DFT results

DFT-PBEsol run on MoSi2 (P6222), on the lattice of CrSi2 (remark: doubtful) finished: density of states within about 0.2 eV of the Fermi level = 0.024 states/eV per atom
DFT-PBE run on PdCu7 (Pmm2) finished: density of states within about 0.2 eV of the Fermi level = 0.323 states/eV per atom
TPSS run on Lu2VCrO6 (P4/mmm) finished: density of states within about 0.2 eV of the Fermi level = 0.285 states/eV per atom, spin polarisation near the Fermi level = 46.39 %, largest spin moment on one atom = 2.584 μB
vdW-DF-C09 run on Hf5AlSiC3 (R3m) finished: density of states within about 0.2 eV of the Fermi level = 0.310 states/eV per atom
DFT (LDA) run on WZrS2Te2 (P-6m2), on the lattice of WMoS2Te2 finished: density of states within about 0.2 eV of the Fermi level = 0.574 states/eV per atom
PBE+D3(BJ) run on NaGa4 (I4/mmm), -3.6% biaxial strain in the (001) plane, other dimensions held finished: density of states within about 0.2 eV of the Fermi level = 0.183 states/eV per atom, energy relative to the unstrained cell = 20.44 meV/atom, mean in-plane stress, positive in tension = -4.851 GPa
DFT-PBE run on MoRuN2 (P63/mmc) finished: density of states within about 0.2 eV of the Fermi level = 0.769 states/eV per atom
DFT-PBEsol run on IrAl2 (P4/mmm), +3% biaxial strain in the (001) plane, other dimensions held finished: density of states within about 0.2 eV of the Fermi level = 0.330 states/eV per atom, mean Fermi velocity = 8.217 10⁵ m/s
DFT-PBE run on ReMoO6 (P4/mmm), +1.6% biaxial strain in the (001) plane finished: density of states within about 0.2 eV of the Fermi level = 0.165 states/eV per atom, energy relative to the unstrained cell = 12.96 meV/atom, mean in-plane stress, positive in tension = 9.084 GPa
DFT (r2SCAN) run on Cd2Mg2S3Te (Pmmm), at 8 GPa finished: density of states within about 0.2 eV of the Fermi level = 0.052 states/eV per atom
DFT (r2SCAN) run on body-centered cubic Sr finished: density of states within about 0.2 eV of the Fermi level = 1.451 states/eV per atom, mean Fermi velocity = 2.939 10⁵ m/s, shear modulus (Hill average) = 3.52 GPa, Young's modulus (Hill average) = 9.49 GPa, elastic constant C11 = 10.89 GPa, elastic constant C12 = 10.03 GPa [experiment: Sr (Fm-3m): Young's modulus 15.6 GPa; Sr (α (A1), Fm-3m): shear modulus 6.03 GPa (298 K)]
DFT (LDA) run on CoFePt2Ni4 (Pmmm), +1.6% biaxial strain in the (001) plane finished: density of states within about 0.2 eV of the Fermi level = 1.339 states/eV per atom, spin polarisation near the Fermi level = -60.82 %, largest spin moment on one atom = 2.713 μB, energy relative to the unstrained cell = 5.272 meV/atom, mean in-plane stress, positive in tension = 4.761 GPa